DFT results

1. S at the Σ13 (431)[-111] symmetric tilt grain boundary in fcc Cu, one segregated atom for every 0.98 nm² of boundary: r²SCAN (remark: not checked against measurements) free surface segregation energy E_seg (bulk Cu substitutional reference, most stable site on either fracture surface, exothermic negative) -2.61 eV
2. adsorbate-free Si(001)-(2×1), reaction SiH2(g) → SiH2* (addition to dangling bonds; the Si atom bridges the two sites) at the two atoms of one dimer (bare Ge and bare Ge), cell cross-section 2.36 nm² parallel to the surface: r2SCAN+rVV10 (remark: not checked against measurements; a structure isn't fully relaxed) reaction energy with the separated reactants as the zero of energy, to the product -3.27 eV
3. (2×1)-reconstructed Si(100) surface with each dimer atom capped by one H, Hf atom (in C9H24HfN3; bonded to 3 N, and to Si of the surface) of the adsorbed product of the step Si-H* + Hf(NEtMe)4 → Si-Hf(NEtMe)3* + HNEtMe, coverage 0.85 × 10¹⁴ cm⁻²: r2SCAN ΔSCF on r2SCAN+rVV10 geometries (remark: its lab check passed, but had no case like this; its calibration, in a metal, may not carry over; the product may have lower forms; less sure for a transition metal in a compound) BE(Hf 4f7/2) relative to E_vac of the surface prior to adsorption (single-line experimental calibration) 20.04 eV
4. 4H-SiC, nearest-neighbor P(Si)–C(i) pair, 4H polytype, charge +1, spin 1, on the hexagonal site of Si, about Cs symmetry, nucleus: Si with 4 C at 1.79 to 1.88 Å, 1.79 Å from the atom with the most spin, mean of 2 alike: HSE06 (remark: the isotropic part lacks core polarization) weakest principal silicon-29 hyperfine coupling -26.9 MHz, ²⁹Si principal hyperfine coupling constant (intermediate in magnitude) -27.4 MHz, largest-magnitude principal component of A(²⁹Si) -40.2 MHz
5. H interstitial in amorphous In-Ga-Zn-O (In:Ga:Zn = 10:1:1), number of atoms: 177, sample index: 1: HSE06 (relaxed in HSE06) (remark: a learned potential made the glass; not checked against measurements; the RPA puts such levels lower in energy) depth of the (+1/-1) level below the conduction band edge with each charge state at its most stable site and only the hydride counted at -1 -1.36 eV, trap depth below EC of the (+1/-1) level, with the energetically preferred site taken for each charge -1.08 eV
6. an adlayer of atomic B on Mo(111), 1.2 nm² cell: rev-vdW-DF2 work function at an adsorbate density of 11.6 nm⁻² 5.13 eV, adsorbate Bader charge, averaged over the adlayer, at 11.6 adsorbates/nm² -0.50 e, work function at an adsorbate density of 17.5 nm⁻² 5.17 eV, adsorbate Bader charge, averaged over the adlayer, at 17.5 adsorbates/nm² -0.41 e, work function at an adsorbate density of 23.3 nm⁻² 4.88 eV, adsorbate Bader charge, averaged over the adlayer, at 23.3 adsorbates/nm² -0.36 e
7. tetragonal (P42/nmc) phase of ZrO2 with cation-site V on 12.5% of cation sites and anion-site N on 6.25% of anion sites, σ = 0, single SQS configuration, Zr28V4O60N4: r2SCAN+rVV10 (remark: not checked against measurements; the tetragonal cell is distorted, and is tetragonal only on average) isotropic aggregate bulk modulus, (KV + KR)/2 180 GPa, Hill average of the shear modulus, μH 56 GPa
8. aqueous cleavage of the Si-O bond of SiF2-O in the ring SiF2O(SiH2O)3 (a cluster model of SiO2) by HF, with 3 extra explicit water molecules and 1 M etchant, via an associative route: ωB97M-V/SMD//B3LYP-D4 (remark: this method missed its lab check) ΔG(separated reactants → reactant complex) at 25 °C 20.0 kJ mol⁻¹, ΔG at 25 °C from the separated reactants to the first transition state (Si–F bond formation with hydrogen transfer) 20.9 kJ mol⁻¹, ΔG of the first intermediate (adduct) vs. separated reactants at 25 °C 6.9 kJ mol⁻¹, ΔG(separated reactants → transition state 2) for forming the Si–O bond at 25 °C 42.1 kJ mol⁻¹, ΔG of the second intermediate vs. separated reactants (adduct, 25 °C) 32.4 kJ mol⁻¹, free energy of adduct intermediate IM3 with respect to the isolated reactants at 25 °C 25.2 kJ mol⁻¹